Simulation summary

compound; symmetry; system; theory; remark; result; measured
TiTa2Mo; Immm; (010) surface, 4.6 Å film; HISS+SOC; doubtful: it includes the strain energy of another functional's geometry; γ_surf 2.71 J/m^2; -
AgNiSO4F; P-1, no. 2; neutral vacant oxygen site (site 2 of 4), 32-atom simulation cell, with respect to the elemental phases; r²SCAN; -; defect formation energy 2.75 eV; -
magnesium aluminate (MgAl2O4); Cmcm, no. 63; -; HSE06+BSE; -; refractive index n at 589 nm with electron-hole interaction 1.799; MgAl2O4 (spinel, Fd-3m): refractive index 1.718 (at 589 nm, red gem spinel)
ordered Rb0.5K0.5PbI3; R3, no. 146; sulfur substitutional on iodine (site 1 of 2), 1-in-18 replacement; r²SCAN; -; substitution energy E_sub 2.03 eV; -
intermetallic AuIn3; -; (100) slab, thickness ≈ 10 Å, Cu substituted for the outermost In; PBEsol; -; "mean distance to the closest neighbouring atom 2.620 Å; thickness t measured between outermost atomic centres 7.700 Å"; -
Nb2WS6 (niobium tungsten sulfide); C2/m, no. 12; two-dimensional structure, 2-layer; LDA; -; calculated band-gap energy 0.00 eV; -
intermetallic MgWRh6; P4/mmm, no. 123; vanadium substitutional on tungsten, 1-in-4 replacement; HSE06; -; substitution energy E_sub -0.13 eV; -
LaRuFeP2 (lanthanum ruthenium iron phosphide); I-4m2, no. 119; (100) surface, 7.8 Å thick film; HSE06; -; vacuum work function 4.19 eV; -
MgCuO2; P4/mmm; -; PBEsol+D3; doubtful: it includes the strain energy of another functional's geometry; MgO–CuO mixing energy (Fm-3m endmembers as reference) -30.80 meV/atom; -
In5N4P; R3m; -; PBEsol; -; E_form 0.06 eV per atom; -
Sr2Ir5Ge4 (strontium iridium germanide); Fmmm, no. 69; neutral vacant iridium site (site 1 of 3), 33-atom simulation cell, with respect to the elemental phases; PET-OMat-S (machine-learned potential); -; defect formation energy 1.31 eV; -
IrPTe; Pca2_1, no. 29; (010) surface, 12.1 Å thick film; PBEsol; -; calculated band-gap energy 0.61 eV; -
intermetallic Ni5Ag3; Fmmm, no. 69; -; EAM (force field); -; bulk elastic modulus 121 GPa; -
intermetallic MgIrPtZn; F-43m, no. 216; silver substitutional on platinum, 1-in-8 replacement; BLYP; -; mean density of states in a window of roughly ±0.4 eV centred on E_F 0.277 states/eV per atom; -
MgRuNiGa; F-43m; -; r2SCAN+rVV10; -; calculated band-gap energy 0.00 eV; -
La2Ir5B4; Fmmm; Ag substituting for Ir (site 2 of 3), 1 in 15; HSE06; -; mean density of states in a window of roughly ±0.4 eV centred on E_F 0.276 states/eV per atom; -
monoclinic ZrO2; P21/c; Pt substituting for Zr, 1 in 8; PBEsol; -; substitution energy E_sub 9.93 eV; -
thiospinel Sc2MnS4; -; neutral scandium-on-manganese antisite, 28-atom simulation cell, with respect to the elemental phases; PET-OMat-S (machine-learned potential); not the ground state; defect formation energy -2.16 eV; -
WV2IrO8; Imm2; In substituting for V (site 2 of 2), 1 in 6; r²SCAN; -; "lattice parameter along the a axis 6.525 Å; b-axis length 6.600 Å; unit-cell parameter c 5.999 Å; ⟨d⟩ from the doped site to its 6 NNs 2.131 Å; ΔV_atom/V_atom 2.154 %"; -
intermetallic TiW2; Fd-3m, no. 227; neutral vacant tungsten site, 24-site supercell, μ_Ti at the Ti-rich limit; r²SCAN; -; defect formation energy 3.36 eV; -
Cs2CeCl6; P-3m1; (0001) surface, 12.0 Å film; N12-SX; doubtful: it includes the strain energy of another functional's geometry; γ_surf 0.05 J/m^2; -
intermetallic NiCu15; P-6m2, no. 187; neutral oxygen interstitial, supercell size: 48 atoms; r²SCAN; -; largest displacement of a host atom 0.173 Å; -
PdAuSnBi; P3m1; neutral Au-on-Pd antisite, 36-atom cell; HSE06; -; mean density of states in a window of roughly ±0.4 eV centred on E_F 0.368 states/eV per atom; -
V5Se2S2; C2/m, no. 12; neutral sulfur-on-selenium antisite, 27-atom simulation cell, with respect to the elemental phases; HSE06; doubtful: it includes the strain energy of another functional's geometry; defect formation energy -0.47 eV; -
4H-germanium; P6_3/mmc, no. 194; molybdenum substitutional (site 2 of 2), 1-in-32 replacement; CAM-B3LYP; -; "calculated maximum gap around the Fermi energy 2.832 eV; calculated HOMO-LUMO energy gap ΔE_HL 2.832 eV; net spin magnetic moment per cell 2 μ_B; maximum spin magnetic moment on a single atom 1.659 μ_B"; -
FrNa2P; Pmmn; (100) surface, 9.9 Å film; r2SCAN+D4; -; γ_surf 0.42 J/m^2; -
TiMo3Ga2C2 (titanium molybdenum gallium carbide); P3m1, no. 156; -; PBEsol; -; mean density of states in a window of roughly ±0.4 eV centred on E_F 0.492 states/eV per atom; -
YTaN2O; Pmc2_1, no. 26; (010) surface, 10.9 Å thick film; PBEsol; -; conduction band minimum below the vacuum level 3.06 eV; -
BiSbSe2Te; R3m, no. 160; two-dimensional structure, thickness 1 layer; r2SCAN+D3(BJ); -; "mean distance to the closest neighbouring atom 2.896 Å; thickness t measured between outermost atomic centres 7.218 Å; lattice parameter along the a axis 4.155 Å"; -
intermetallic MgLa3Al2; P-3m1, no. 164; neutral vacant aluminum site (site 3 of 3), 48-atom simulation cell, with respect to the elemental phases; PBEsol; -; defect formation energy 1.52 eV; -
Sr2YCu3O6 (strontium yttrium copper oxide); -; (101) slab, ≈11-Å-thick layer with the outermost Cu substituted by Ag, indices in the ordered crystal's lattice basis; vdW-DF-C09; doubtful; mean density of states in a window of roughly ±0.2 eV centred on E_F 0.332 states/eV per atom; -
LaY5Sb6; C2/m; (010) surface, 19.6 Å film; HSE06; -; vacuum work function 4.08 eV; -